1. hydroxylated α-cristobalite SiO2(101) (single silanols, 4.9 OH/nm²), band of the O-H stretch of OH bonded to La (one mode per cell) at the reacting site after the step La-O-H* + HfCl4 → La-O-HfCl3* + HCl (earlier: LaCp3 binds at O-H and loses Cp as CpH, then H2O replaces the grafted group's Cp with OH, releasing CpH (twice)), 1.6 nm² surface cell: r2SCAN+rVV10 (remark: the product may have lower forms) mean length of the stretching bonds 0.958 Å, Cartesian force constant between the bond's two atoms (along the bond) 51.2 eV/Å²
2. (0001) surface of β-Si3N4 covered by 6.0 NH2 and 6.0 NH per nm², reaction N-Zr(NEtMe)3* + NH3 → N-Zr(NH2)(NEtMe)2* + HNEtMe (co-reactant's ligand exchange; following N-H* + Zr(NEtMe)4 → N-Zr(NEtMe)3* + HNEtMe; the grafted Zr is bonded to one NH and one NH2 of the surface), 1.50 nm² supercell: transition-state theory on ωB97M-V//r2SCAN+rVV10 (remark: r2SCAN+rVV10 missed its lab check on barriers) log10 of the rate constant of crossing the barrier in s⁻¹ (from the adsorbed state, 300 °C) 4.9, log10 of the rate constant of crossing the barrier in s⁻¹ (from the adsorbed state, 400 °C) 6.1
3. the gas-phase protolysis GaF3 + CH3SH → Ga(CH3S)F2 + HF: transition-state theory with Eckart tunneling on CCSD(T)//ωB97X-D3(BJ) (remark: the same calculation in ωB97M-V missed its lab check on rates; overstated, as the saddle lies below the reactants; its basis overbinds saddles with such heavy atoms, so the barrier is probably too low) log10 of the rate constant in cm³ molecule⁻¹ s⁻¹ (100 °C, high-pressure limit) -9.6, log10 of the rate constant in cm³ molecule⁻¹ s⁻¹ (200 °C, high-pressure limit) -10.1, log10 of the rate constant in cm³ molecule⁻¹ s⁻¹ (300 °C, high-pressure limit) -10.6, log10 of the rate constant in cm³ molecule⁻¹ s⁻¹ (400 °C, high-pressure limit) -11.0
4. zinc-blende SiGe [F-43m], Ag on Si's site, an ordered alloy, net spin 1 μB at charge 0 and 2 μB at charge -1: HSE06 hybrid DFT (remark: the spin is unsure) transition level above valence band (0/-1) 0.49 eV, transition level below conduction band (0/-1) 0.60 eV
5. bilayer of H-MoSTe (Te-Mo-S from the bottom) on MoSe2 sliding from AbA BcB to AbA CaC stacking, site letters run upward, cations lowercase and anions uppercase, layers constrained to equal in-plane lattice constants: DFT-LDA (remark: not checked against measurements) peak interlayer shear stress (out of AbA CaC stacking) 672 MPa
6. the third transition state in the aqueous cleavage of the Ge-Si bond of GeH(OH)2-SiH3 (a cluster model of SiGe) by HF2⁻ with NH4⁺, 3 further explicit waters, etchant at 1 mol/L, its parts already together, associative path; at this point: 2 H transfers: B3LYP-D4/C-PCM Ge-Si distance (bond to the leaving group) 4.242 Å, magnitude of the imaginary frequency 692 cm-1
7. 4H-SiC(0001), with one H on each top Si atom, after replacing 3.1 H per nm² by Cl, 0.98 nm² cell: HSE06//r2SCAN+rVV10 (remark: on the hexagonally stacked one of this polytype's two terraces; r2SCAN+rVV10 missed its lab check on level shifts) highest occupied level of the slab's upper half (relative to vacuum) -7.22 eV, lowest unoccupied level of the slab's upper half (relative to vacuum) -3.55 eV
8. In2O3 in the amorphous phase, O atom (bonded to 4 In; 2.70 Å from the defect) at an O vacancy (charge +2; the missing O was bonded to 4 In; nearest metals In at 2.4 Å, In at 2.4 Å, In at 2.4 Å, In at 2.5 Å and In at 3.1 Å): r2SCAN meta-GGA (remark: not checked against measurements; a learned potential made the glass; without the cell's charged background, about 0.2 eV higher per unit of positive charge; with the core hole its sign may differ) initial-state O 1s binding-energy shift (relative to its element's mean in the defect-free film) 0.21 eV, initial-state O 1s binding-energy shift (relative to the same atom without the defect) 0.23 eV
9. lone Au atom adsorbed on Pt(111) with both in-plane lattice constants expanded by 3%: r2SCAN+rVV10 (remark: not checked against measurements; the slab's magnetism may be an artefact) hopping diffusion barrier in the easiest direction 0.270 eV
10. Al2 As1 Sb1 [No. 115], Se substituting for As (Se_As), ordered phase of the alloy: HSE06 hybrid DFT (remark: this method missed its lab check) highest stable charge 1 e, lowest stable charge 0.00 e
11. amorphous MgSiO3, one Kr atom, at one cell's bottleneck, in a ring of 3 Mg, 6 Si and 9 O atoms, centred 1.11 Å from the nearest atom of the undisturbed glass, closest contact Kr to O 2.61 Å: r2SCAN on r2SCAN+rVV10 geometries (remark: not checked against measurements; a learned potential made the glass; bonds of the glass change; a lower path may be missing) barrier to permeation (highest point of the easiest path through the glass, relative to the free gas) 4.66 eV, barrier to diffusion (highest point of the easiest path through the glass, relative to the lowest site) 3.20 eV
12. a-In-Zn-O (cation ratio In:Zn = 5:1), In atom (bonded to 6 O; to 7 O without the defect; 3.42 Å from the defect) at an O vacancy holding one H (charge +1; as H on metal; the missing O was bonded to 3 In and 1 Zn; nearest metals In at 1.8 Å, In at 2.0 Å, Zn at 2.2 Å, In at 2.4 Å and In at 3.4 Å): LAK on r2SCAN geometries (remark: such values missed their lab check, which had only other elements; a learned potential made the glass; includes a lasting rearrangement of the glass) quadrupole coupling C_Q of ¹¹⁵In -142 MHz
13. tungsten [No. 223], substitutional Pt impurity (Pt_W), lowest-energy inequivalent site: optB86b-vdW on r2SCAN geometries (remark: not checked against measurements) solution energy (against bulk Pt) -0.32 eV
14. added oxygen atom in amorphous VN, begun with parallel moments, in one cell, at the most stable site, with nearby atoms V 1.94, V 1.99, V 2.07, V 2.29 Å away, without zero-point energy: DFT (PBEsol) (remark: not checked against measurements; the magnetic state may change with the impurity at a site; the glass itself settled at a site, which makes this unsure; a most stable site has a host atom moved to another place, and a lower one may have been missed; a learned potential made the glass) solution energy at the most stable site (per atom, from triplet O2 gas) -3.69 eV
15. polar o-phase (Pca21) Hf0.5Zr0.5O2 (111) layer between two grounded Rh (111) contacts, 6 cation planes thick, ordered alloy, fcc Rh strained to fit the film, abrupt single-domain model, polarization counted from cubic fluorite, with 1/2 N added for each outermost cation at its top interface, polarized away from the top interface: RPBE on r2SCAN+rVV10 geometries (remark: the same calculation in HSE06 missed its lab check) electron barrier (interface that the polarization points away from) 2.40 eV, electron barrier (interface that the polarization points toward) 1.96 eV, hole barrier (interface that the polarization points away from) 1.73 eV, hole barrier (interface that the polarization points toward) 2.17 eV
16. HfZrO4 [Pc], Mn on Hf's site, polar orthorhombic phase, Hf and Zr in alternate (001) planes, charge -1, spin 2, about C1 symmetry, nucleus: Hf with 7 O at 2.04 to 2.28 Å, 3.69 Å from the atom with the most spin, mean of 2 alike: DD-PBE0 on HSE06 geometries (remark: hardly checked against measurements for such a metal; the isotropic part lacks core polarization) isotropic ¹⁷⁷Hf hyperfine coupling a 0.64 MHz, axial ¹⁷⁷Hf hyperfine coupling b (A∥ = a + 2b) 0.12 MHz
17. B–H bond scission of BH* to B* + H* over Ir(100): rev-vdW-DF2 (remark: the saddle is mainly another motion than the bond's breaking) B-H distance in the transition state (breaking bond) 1.26 Å, magnitude of the transition state's imaginary frequency (rigid slab) 550 cm-1, net Bader charge on the adsorbate in the transition state 0.12 e, zero-point correction to the forward barrier -0.05 eV
18. gallium antimonide [No. 216], [111] tensile test under a steady hydrostatic tensile preload of 2 GPa, otherwise free to deform, stress and strain zeroed after preloading: DFT (PBEsol) (remark: not checked against measurements) ideal tensile strength (first peak of the true stress) 7.48 GPa, engineering tensile strain at the peak stress 15 %
19. a shorted capacitor of polar (Pca21) Hf0.5Zr0.5O2 (001) between Ti-ended TiN(111) electrodes, 8 cation planes thick, ordered alloy, rock-salt TiN strained to fit the film, abrupt single-domain model, polarization counted from cubic fluorite, with La in place of all the outermost cations and 1/2 O removed for each outermost cation at its top interface, polarized away from the top interface, planes counted from the interface that the polarization points away from: r2SCAN+rVV10 (remark: not checked against measurements; the film became distorted at an interface) out-of-plane polar cation-anion offset in cation plane 2 0.38 Å, out-of-plane polar cation-anion offset in cation plane 3 0.22 Å, out-of-plane polar cation-anion offset in cation plane 4 0.23 Å, out-of-plane polar cation-anion offset in cation plane 5 0.23 Å, out-of-plane polar cation-anion offset in cation plane 6 0.23 Å, out-of-plane polar cation-anion offset in cation plane 7 0.15 Å
20. the gas-phase protolysis InF3 + CH3SH → In(CH3S)F2 + HF: transition-state theory with Eckart tunneling on ωB97M-V//ωB97X-D3(BJ) (remark: this method missed its lab check on rates; in ωB97M-V at 300 °C it's limited by collisions, so only an upper bound; overstated, as the saddle lies below the reactants) log10 of the rate constant in cm³ molecule⁻¹ s⁻¹ (100 °C, high-pressure limit) -9.4, log10 of the rate constant in cm³ molecule⁻¹ s⁻¹ (200 °C, high-pressure limit) -9.4, log10 of the rate constant in cm³ molecule⁻¹ s⁻¹ (300 °C, high-pressure limit) -9.4, log10 of the rate constant in cm³ molecule⁻¹ s⁻¹ (400 °C, high-pressure limit) -9.5
21. one zirconium atom on free-standing monolayer 1H-MoTe2 with one molybdenum vacancy: rev-vdW-DF2 on r2SCAN+rVV10 geometries (remark: not checked against measurements; a trap on the path costs more to leave; leaving the opening costs more) barrier to pass through the sheet from where it lands 0.67 eV
22. reaction MoO2(CH3C(O)CHC(CH2)O)(acac)* → MoO2(acac)* + CH3C(O)CHC(CH2)O* on Mo(111), acac: acetylacetonate: harmonic transition-state theory on optB88-vdW//rev-vdW-DF2 (remark: the same calculation in rev-vdW-DF2 missed its lab check on barriers) log10 of the forward rate constant in s⁻¹ (200 °C) 8.6, log10 of the forward rate constant in s⁻¹ (300 °C) 9.7, log10 of the forward rate constant in s⁻¹ (400 °C) 10.5
23. trimolybdenum silicide [No. 223], K substituting for Mo (K_Mo): r2SCAN meta-GGA (remark: not checked against measurements) solution energy (against bulk K and bulk Mo) 6.65 eV
24. clean Ru(0001) surface, band of the C-O stretch of CO bonded to Ru (one mode per cell) at the reacting site after the step Ni(CO)4 → Ni(CO)3* + CO*, 1.0 nm² surface cell: rev-vdW-DF2 (remark: not checked against measurements; the product may have lower forms) infrared intensity (per cell, field normal to the surface) 89 km/mol
25. F-terminated Si(111) with one F per top-layer Si atom, etch step (*Si)SiF3 + Br(g) → *Si• + SiBrF3(g) (Br• breaking the last Si-Si back bond; once the site has reacted with 2 F2), 1.15 nm² supercell: r2SCAN+rVV10 (remark: an adsorbed atom starts beneath the surface) Si-Br distance at the transition state (a bond that the reaction forms) 2.87 Å, Si-Si distance at the transition state (a bond that the reaction breaks) 2.41 Å, lower bound on the transition state's imaginary frequency 161 cm-1
26. CoCl on Si-terminated CoSi2(111) with 5.4 preadsorbed CH3 per nm², supercell area of 1.12 nm²: rev-vdW-DF2 (remark: this method missed its lab check on clean surfaces; the surface itself rearranges) formation energy (against Co(s), HCl(g) and H2(g)) -1.41 eV, change in adsorption energy from the clean surface (positive if weaker) -0.25 eV
27. InAlP2 (P-4m2) with Mg on 6.25% of the In sites (6.8×10²⁰ cm⁻³), ordered alloy, periodic array of neutral dopants, at the undoped r2SCAN lattice, no spin-orbit coupling: LAK on r2SCAN geometries (remark: the same calculation in HSE06 missed its lab check) calculated change in the band gap on doping (between the host-like band edges) 0.017 eV
28. non-crystalline In–Ga–Zn oxide with [In]:[Ga]:[Zn] = 2:3:1, O atom (bonded to 2 Ga and 1 Zn; to 2 Ga without the defect; 3.86 Å from the defect) at interstitial H (charge -1; as a hydroxyl; nearest metals Zn at 2.3 Å, Zn at 2.4 Å, Ga at 2.5 Å, Ga at 2.6 Å and Zn at 2.7 Å): HSE06 on r2SCAN geometries (remark: such values missed their lab check; a learned potential made the glass; metals trap two of the electrons, and in HSE06 such forms are almost never as stable as charge +1) quadrupole coupling C_Q of ¹⁷O 5.24 MHz
29. α-Al2O3 [R-3c], Ge on Al's site next to interstitial O, in its lowest form at each charge: HSE06 hybrid DFT (remark: the pair may not be bound; not checked against measurements) lowest principal value of the elastic dipole (positive if it expands the crystal) (charge +1, Fermi level at the valence band top) 10.8 eV, middle principal value of the elastic dipole (positive if it expands the crystal) (charge +1, Fermi level at the valence band top) 14.9 eV, highest principal value of the elastic dipole (positive if it expands the crystal) (charge +1, Fermi level at the valence band top) 19.7 eV
30. monoclinic hafnium oxide, complex of Lu substituting for Hf and Lu substituting for Hf (Lu_Hf–Lu_Hf), spin magnetic moments of 1 and 0 μB in charge states -1 and -2, respectively, metastable in charge state -2: r2SCAN meta-GGA (remark: one charge is never the lowest (negative U); the pair isn't bound at some charges; such energies were too low in their lab check) vertical emission energy if radiative (electron capture at charge -1) 3.64 eV
31. Co [Fm-3m], Mn-N pair (Mn on Co's site and interstitial N), 108-site supercell, 3.07 Å apart, sharing 3 host neighbours, N beside 6 Co: RPBE on rescaled r2SCAN geometries (remark: not checked against measurements) binding energy (positive if they attract) 0.038 eV
32. O-vacancy defect in an a-In-La-O film composition of In:La = 5:1 (atomic), averaged over 4 O sites, each coordinated by 4 In: HSE06 hybrid DFT (remark: a learned potential made the glass; probably too shallow; leaves out levels buried in the valence band; some of its traps are shallow in r2SCAN, and may ionise in a larger cell) filled Kohn-Sham defect level relative to the conduction band minimum (charge 0) -0.89 eV